formula	case	functional	remark	result
perovskite SrTiO3	(111) film at +0.5% biaxial strain, space group Cc, pseudocubic axes a ≤ b ≤ c	PBEsol	not checked against measurements; functionals disagree on how polar it is; its symmetry isn't settled; omits the quantum motion that keeps real SrTiO3 non-polar	mean polar displacement of Ti along a 0.068 Å; mean polar displacement of Ti along b 0.055 Å; mean polar displacement of Ti along c 0.055 Å
rutile TiO<sub>2</sub> with 2 Ti replaced by Ga and 1 by W in a supercell of 8 formula units	lowest-energy configuration in the search, zero-stress geometry, symmetry C2, a ≤ b along the parent rutile axes	PBEsol	not checked against measurements; functionals disagree on whether it's polar; undoped rutile TiO2 comes out much too soft; includes local shifts around the defects	mean polar displacement of Ti along a 0.019 Å; mean polar displacement of Ti along b 0.019 Å; mean polar displacement of Ti along c 0.000 Å
rutile-phase TiO<sub>2</sub> with 4 substitutional Sn on the Ti sublattice per 8-formula-unit supercell	one SQS supercell relaxed to zero stress, Cm symmetry, parent rutile axes, a ≤ b	r2SCAN+rVV10	not checked against measurements; undoped rutile TiO2 comes out much too soft; includes local shifts around the defects	mean polar displacement of Ti along a 0.045 Å; mean polar displacement of Ti along b 0.045 Å; mean polar displacement of Ti along c 0.004 Å
perovskite cell of 4 SrTiO<sub>3</sub> units with 1 of its titanium atoms replaced by zirconium	(111) film biaxially strained by 0%, P1 structure, pseudo-cubic cell with a ≤ b ≤ c	LDA	not checked against measurements; for one orientation of the dopants; omits the quantum motion that keeps real SrTiO3 non-polar; includes local shifts around the defects	mean polar displacement of Ti along a 0.029 Å; mean polar displacement of Ti along b 0.034 Å; mean polar displacement of Ti along c 0.076 Å
rutile cell of 8 TiO<sub>2</sub> formula units with 2 Ti replaced with Ga and 1 O atom removed	lowest-energy config. found, film: (001), biaxial strain: -2%, SG P1, axes: ideal rutile with a ≤ b	PBEsol	not checked against measurements; functionals disagree on whether it's polar; undoped rutile TiO2 comes out much too soft; includes local shifts around the defects	mean polar displacement of Ti along a 0.075 Å; mean polar displacement of Ti along b 0.053 Å; mean polar displacement of Ti along c 0.071 Å
rutile cell of 8 TiO<sub>2</sub> formula units with 2 Ti replaced with Al and 1 O atom removed	epitaxial (110) film at a biaxial strain of -1%, most stable of the arrangements tested, Cm phase, in the ideal rutile frame with a ≤ b	r2SCAN+rVV10	not checked against measurements; undoped rutile TiO2 comes out much too soft; includes local shifts around the defects	mean polar displacement of Ti along a 0.046 Å; mean polar displacement of Ti along b 0.046 Å; mean polar displacement of Ti along c 0.037 Å; ionic polarization from formal charges 14.3 μC/cm²
rutile TiO2 with 2 B for Ti and 1 O vacancy in 16 formula units	lowest arrangement found, stress-free, space group P1, the ideal rutile cell's axes a ≤ b	r2SCAN+rVV10	not checked against measurements; undoped rutile TiO2 comes out much too soft; includes local shifts around the defects	mean polar displacement of Ti along a 0.020 Å; mean polar displacement of Ti along b 0.057 Å; mean polar displacement of Ti along c 0.034 Å
anatase cell of 8 TiO<sub>2</sub> units with 1 La and 1 V occupying Ti positions	lowest-energy arrangement identified, unstressed, Cm, a ≤ b in the ideal anatase setting	r2SCAN+rVV10	not checked against measurements; functionals give different space groups; includes local shifts around the defects	mean polar displacement of Ti along a 0.062 Å; mean polar displacement of Ti along b 0.000 Å; mean polar displacement of Ti along c 0.054 Å
SrTiO<sub>3</sub> (perovskite, 4 f.u. cell, 1 La in place of Sr, 1 Al in place of Ti)	lowest-energy configuration found, (001) film under -1% biaxial strain, space group P2, pseudocubic axes with a ≤ b	PBEsol	not checked against measurements; for one orientation of the dopants; omits the quantum motion that keeps real SrTiO3 non-polar; includes local shifts around the defects	mean polar displacement of Ti along a 0.000 Å; mean polar displacement of Ti along b 0.000 Å; mean polar displacement of Ti along c 0.004 Å; ionic polarization from formal charges 0.6 μC/cm²
CaTiO<sub>3</sub> (perovskite, 8 f.u. cell, 3 Y in place of Ca, 3 Al in place of Ti)	one quasirandom arrangement, vanishing stress tensor, sp. gr. P1, pseudocubic directions labeled so that a ≤ b ≤ c	LDA	not checked against measurements; the perovskite cell's tilts and polarity may come from its cation order; includes local shifts around the defects	mean polar displacement of Ti along a 0.003 Å; mean polar displacement of Ti along b 0.006 Å; mean polar displacement of Ti along c 0.016 Å
perovskite-structured SrTiO<sub>3</sub> with 1 vacancy on the Ti sublattice and 2 on the O sublattice per 4 f.u.	most favorable arrangement found, cell and ions relaxed, space group P1, referred to pseudo-cubic axes a ≤ b ≤ c	r2SCAN+rVV10	not checked against measurements; functionals disagree on whether it's polar; omits the quantum motion that keeps real SrTiO3 non-polar; includes local shifts around the defects	mean polar displacement of Ti along a 0.119 Å; mean polar displacement of Ti along b 0.050 Å; mean polar displacement of Ti along c 0.047 Å
rutile-phase TiO<sub>2</sub> with 4 substitutional Si on the Ti sublattice per 8-formula-unit supercell	one SQS supercell relaxed to zero stress, Cm symmetry, parent rutile axes, a ≤ b	LDA	not checked against measurements; undoped rutile TiO2 comes out much too soft; includes local shifts around the defects	mean polar displacement of Ti along a 0.052 Å; mean polar displacement of Ti along b 0.052 Å; mean polar displacement of Ti along c 0.002 Å